| compound | case | functional | remark | result |
|---|---|---|---|---|
| a-HfO2 with 6.7 F/nm² | reaction F* + Hf(NMe2)4 → NMe2* + HfF(NMe2)3 (Hf(NMe2)4 = tetrakis(dimethylamido)hafnium), 10 Pa gas pressure, 1.19 nm² cell | transition-state theory on HSE06-D3(BJ)//r2SCAN+rVV10 | not checked against measurements; one patch of a glass that a learned potential made; the slab has a lower form | E_a,des of the gaseous product at 250 °C (Arrhenius) 2.05 eV; lg(k_des/s⁻¹) for gaseous product desorption, T = 250 °C 1.7 |
| bare W(110) | reaction C8H20NSi* → CH2* + C7H18NSi* at a full inhibitor layer of butyl(dimethylamino)dimethylsilane (bound by SiMe2(nBu)(NMe2) → SiC8H20N* + ½ H2; 2.0 per nm²), 1.48 nm² cell | transition-state theory on r2SCAN+rVV10 | this method missed its lab check on layers' densities and losses; faster ways of decomposing weren't searched; the product can fall back, so it assumes a further step that takes 1 s; the products may lie far above their lowest places; with estimated vibrations | log10(r_net / s⁻¹) per site at 150 °C, competing reactions neglected 10.7; log10(r_net / s⁻¹) per site at 250 °C, competing reactions neglected 8.7; log10(r_net / s⁻¹) per site at 350 °C, competing reactions neglected 7.2; log10(r_net / s⁻¹) per site at 450 °C, competing reactions neglected 6.1 |
| clean Cu(111) surface | HfCl4 adsorbed on a full inhibitor layer of butanoic acid (bound by nPrCOOH → C4H7O2* + ½ H2; 6.1 per nm²), less one molecule per cell,, slab cell with a surface area of 1.48 nm² | transition-state theory on optB88-vdW//r2SCAN+rVV10 | not checked against measurements; it binds more strongly between the inhibitors; rates may be too high at low temperature; with estimated vibrations | log10 of the first-order rate constant for molecular desorption in s⁻¹ at 150 °C 12.3 |
| clean Ru(0001) surface | reaction Ru(tmm)(CO)3 → Ru(tmm)(CO)2* + CO* (Ru(tmm)(CO)3 = tricarbonyl(trimethylenemethane)ruthenium) at a full inhibitor layer of pinacolborane (bound by HBpin → BC6H12O2* + ½ H2; 2.5 per nm²), less one molecule per cell,, 10 Pa gas pressure, 1.57 nm² cell | transition-state theory on r2SCAN+rVV10 | not checked against measurements; from a constrained structure, not a true saddle; with estimated vibrations | Arrhenius activation energy of the reaction from the adsorbed state at 250 °C 0.05 eV; log10 of the prefactor of the reaction from the adsorbed state in s⁻¹ at 250 °C 13.1; log10 of the rate constant from the adsorbed state in s⁻¹ at 250 °C 12.6; decadic logarithm of the reverse reaction rate constant, k in s⁻¹, at 250 °C 11.4; log10(forward TOF / s⁻¹) at 250 °C, without the back reaction 4.2 |
| dried amorphous SiO2, with strained, exposed Si and 1.4 free OH per nm² | reaction Ru(EtCp)2 → RuC14H17* + H* (Ru(EtCp)2 = bis(ethylcyclopentadienyl)ruthenium) at a full inhibitor layer of aniline (bound by aniline → C6H6N* + H*; 1.4 per nm²), 1.45 nm² cell | HSE06-D3(BJ)//r2SCAN+rVV10 | not checked against measurements; one patch of a glass that a learned potential made; the slab has a lower form | E_TS − E(separated reactants) 1.46 eV; transition-state energy relative to the adsorbed state 2.51 eV; adsorbed-product state energy with respect to the isolated reactants 0.30 eV |
| clean (100)-oriented TiN surface | reaction Ru(EtCp)(NC4H4) → C11H12NRu* + H* (by C-H scission, on the surface's metal atoms; Ru(EtCp)(NC4H4) = (ethylcyclopentadienyl)(pyrrolyl)ruthenium), slab cell with a surface area of 1.16 nm² | rev-vdW-DF2//r2SCAN+rVV10 | r2SCAN+rVV10 missed its lab check on barriers; a structure isn't fully relaxed | E_TS − E(separated reactants) -0.28 eV; largest E_a from a path minimum 2.04 eV |
| bare Co(0001) | reaction C4H9S* + H2 → BuSH + H* at a full inhibitor layer of butanethiol (bound by BuSH → C4H9S* + ½ H2; 6.1 per nm²), 1.47 nm² cell, gas at 10 Pa | transition-state theory on rev-vdW-DF2//r2SCAN+rVV10 | r2SCAN+rVV10 missed its lab check on layers' densities and losses | E_a,des of the gaseous product at 250 °C (Arrhenius) 1.00 eV; lg(k_des/s⁻¹) for gaseous product desorption, T = 250 °C 9.0 |